L10 iron platinum (P4/mmm)
functional: r2SCAN
interband contribution to ε2 at 3 eV: 17
interband contribution to ε2 at 5 eV: 6.8

Sr-Au-Al compound SrAu₆Al₃ (P1)
functional: r2SCAN
interband contribution to ε2 at 3 eV: 9.2
interband contribution to ε2 at 5 eV: 4.5

Ba-Pd-Sn compound Ba₂Pd₅Sn₄ (Fmmm)
functional: r2SCAN
interband contribution to ε2 at 0.5 eV: 52
interband contribution to ε2 at 0.75 eV: 36
interband contribution to ε2 at 1 eV: 33
interband contribution to ε2 at 1.25 eV: 19
interband contribution to ε2 at 1.5 eV: 12
interband contribution to ε2 at 2 eV: 11

Nb-Co-Rh-Cu compound NbCoRhCu (F-43m)
functional: r2SCAN
interband contribution to ε2 at 3 eV: 26
interband contribution to ε2 at 5 eV: 9.7

Sn₇Te₁₀ (tin telluride) (R-3m)
functional: r2SCAN+rVV10
interband contribution to ε2 at 0.5 eV: 60
interband contribution to ε2 at 0.75 eV: 20
interband contribution to ε2 at 1 eV: 12
interband contribution to ε2 at 1.25 eV: 11
interband contribution to ε2 at 1.5 eV: 15
interband contribution to ε2 at 2 eV: 14

Sc-Au-Zn compound Sc₂Au₄Zn₃ (C2/m)
functional: r2SCAN
interband contribution to ε2 at 3 eV: 10
interband contribution to ε2 at 5 eV: 8.0

Mn-Fe-Co compound Mn₂FeCo (F-43m)
functional: r2SCAN
interband contribution to ε2 at 3 eV: 21
interband contribution to ε2 at 5 eV: 7.2

Ta6Rh5Pd (Immm)
functional: r2SCAN
interband contribution to ε2 at 0.5 eV: 52
interband contribution to ε2 at 0.75 eV: 30
interband contribution to ε2 at 1 eV: 25
interband contribution to ε2 at 1.25 eV: 22
interband contribution to ε2 at 1.5 eV: 20
interband contribution to ε2 at 2 eV: 29

Ti-Ta-Mo compound Ti₂TaMo (F-43m)
functional: r2SCAN
interband contribution to ε2 at 0.5 eV: 43
interband contribution to ε2 at 0.75 eV: 33
interband contribution to ε2 at 1 eV: 23
interband contribution to ε2 at 1.25 eV: 25
interband contribution to ε2 at 1.5 eV: 22
interband contribution to ε2 at 2 eV: 19

W3CoB3 (Cmcm)
functional: r2SCAN
interband contribution to ε2 at 3 eV: 16
interband contribution to ε2 at 5 eV: 13

Mg-Pd-Cu compound Mg₄PdCu₂ (R-3m)
functional: r2SCAN
interband contribution to ε2 at 3 eV: 6.5
interband contribution to ε2 at 5 eV: 3.3

Ti₄ZnSnN₂ (titanium zinc tin nitride) (P-6m2)
functional: r2SCAN
interband contribution to ε2 at 3 eV: 12
interband contribution to ε2 at 5 eV: 12

ordered Ag₂Te₀.₅S₀.₅ (Imma)
functional: r2SCAN
interband contribution to ε2 at 0.5 eV: 5.7
interband contribution to ε2 at 0.75 eV: 5.4
interband contribution to ε2 at 1 eV: 6.1
interband contribution to ε2 at 1.25 eV: 9.8
interband contribution to ε2 at 1.5 eV: 12
interband contribution to ε2 at 2 eV: 8.0

Nb-W-Mo compound Nb₂W₃Mo₆ (C2/m)
functional: r2SCAN
interband contribution to ε2 at 3 eV: 21
interband contribution to ε2 at 5 eV: 23

YNi3Al9 (R32)
functional: r2SCAN
interband contribution to ε2 at 0.5 eV: 25
interband contribution to ε2 at 0.75 eV: 13
interband contribution to ε2 at 1 eV: 17
interband contribution to ε2 at 1.25 eV: 20
interband contribution to ε2 at 1.5 eV: 23
interband contribution to ε2 at 2 eV: 21

LaNiPtSn2 (P4/nmm)
functional: r2SCAN
interband contribution to ε2 at 3 eV: 10
interband contribution to ε2 at 5 eV: 8.0

La-Rh-Ir compound La₂RhIr (Amm2)
functional: r2SCAN
interband contribution to ε2 at 0.5 eV: 45
interband contribution to ε2 at 0.75 eV: 42
interband contribution to ε2 at 1 eV: 39
interband contribution to ε2 at 1.25 eV: 39
interband contribution to ε2 at 1.5 eV: 38
interband contribution to ε2 at 2 eV: 28

Ca-Ag-Zn compound CaAgZn₁₀ (Pmmm)
functional: r2SCAN
interband contribution to ε2 at 0.5 eV: 117
interband contribution to ε2 at 0.75 eV: 62
interband contribution to ε2 at 1 eV: 39
interband contribution to ε2 at 1.25 eV: 34
interband contribution to ε2 at 1.5 eV: 30
interband contribution to ε2 at 2 eV: 25

Ba-Ag-Au-In compound Ba₂Ag₄Au₃In (P-4m2)
functional: r2SCAN
interband contribution to ε2 at 3 eV: 5.3
interband contribution to ε2 at 5 eV: 4.9

ordered AuSn₀.₅Ge₀.₅ (R-3m)
functional: r2SCAN
interband contribution to ε2 at 3 eV: 6.3
interband contribution to ε2 at 5 eV: 3.3

Ta-W-Mo compound TaWMo (I4mm)
functional: r2SCAN
interband contribution to ε2 at 3 eV: 23
interband contribution to ε2 at 5 eV: 20

Pr-Pd-Cd compound Pr₆Pd₁₃Cd₄ (Im-3m)
functional: r2SCAN
interband contribution to ε2 at 0.5 eV: 35
interband contribution to ε2 at 0.75 eV: 53
interband contribution to ε2 at 1 eV: 32
interband contribution to ε2 at 1.25 eV: 25
interband contribution to ε2 at 1.5 eV: 25
interband contribution to ε2 at 2 eV: 18

Pd-Rh-Sn compound Pd₂RhSn (P4/mmm)
functional: r2SCAN
interband contribution to ε2 at 0.5 eV: 20
interband contribution to ε2 at 0.75 eV: 32
interband contribution to ε2 at 1 eV: 41
interband contribution to ε2 at 1.25 eV: 38
interband contribution to ε2 at 1.5 eV: 33
interband contribution to ε2 at 2 eV: 26

PbNb₃S₆ (lead niobium sulfide) (P6₃/mcm)
functional: r2SCAN
interband contribution to ε2 at 0.5 eV: 4.2
interband contribution to ε2 at 0.75 eV: 0.15
interband contribution to ε2 at 1 eV: 0.08
interband contribution to ε2 at 1.25 eV: 0.16
interband contribution to ε2 at 1.5 eV: 3.4
interband contribution to ε2 at 2 eV: 8.5

PtIrTe₃ (platinum iridium telluride) (R-3m)
functional: r2SCAN+rVV10
interband contribution to ε2 at 3 eV: 14
interband contribution to ε2 at 5 eV: 7.3

ScAg2In (P63/mmc)
functional: r2SCAN
interband contribution to ε2 at 0.5 eV: 72
interband contribution to ε2 at 0.75 eV: 33
interband contribution to ε2 at 1 eV: 23
interband contribution to ε2 at 1.25 eV: 14
interband contribution to ε2 at 1.5 eV: 15
interband contribution to ε2 at 2 eV: 18

Hf₄GaC₃ (hafnium gallium carbide) (P6₃/mmc)
functional: r2SCAN
interband contribution to ε2 at 3 eV: 11
interband contribution to ε2 at 5 eV: 8.3

LaTa4O12 (Im-3m)
functional: r2SCAN
interband contribution to ε2 at 3 eV: 0.05
interband contribution to ε2 at 5 eV: 4.5

Th₃AlC₃ (thorium aluminum carbide) (P4/mmm)
functional: r2SCAN
interband contribution to ε2 at 3 eV: 8.9
interband contribution to ε2 at 5 eV: 7.8

PtCuIn (P4/nmm)
functional: r2SCAN
interband contribution to ε2 at 0.5 eV: 139
interband contribution to ε2 at 0.75 eV: 75
interband contribution to ε2 at 1 eV: 36
interband contribution to ε2 at 1.25 eV: 18
interband contribution to ε2 at 1.5 eV: 11
interband contribution to ε2 at 2 eV: 8.9

Ba-Ga-Sn compound Ba₂Ga₂Sn₃ (C2/m)
functional: r2SCAN
interband contribution to ε2 at 0.5 eV: 22
interband contribution to ε2 at 0.75 eV: 24
interband contribution to ε2 at 1 eV: 22
interband contribution to ε2 at 1.25 eV: 25
interband contribution to ε2 at 1.5 eV: 23
interband contribution to ε2 at 2 eV: 25

YPd6O8 (Fm-3m)
functional: r2SCAN
interband contribution to ε2 at 3 eV: 9.8
interband contribution to ε2 at 5 eV: 4.7